DFT results

Hf2Mn2N (#65), on the lattice of Hf2Ti2N by optB86b-vdW => density of states within about 0.2 eV of the Fermi level 0.909 states/eV per atom, spin polarisation near the Fermi level -14.90 %, largest spin moment on one atom 2.918 μB